crystal; case; theory; remark; solute energy on the TaN fracture surface minus that on a substitutional site in bulk IrAl [eV]
substitutional Si on Ir sites at the IrAl(110)/TaN(0001) interface (WC-type TaN, Ta-terminated); one solute atom per 1.14 nm², with TaN strained -0.4% and -4.2% to fit a 9:16 surface-cell match at 5.9° rotation; DFT-r2SCAN; "not checked against measurements; an idealized interface, with no sites tried inside the TaN; the host has moments that may be an artifact; the conductor would break within itself first"; -2.52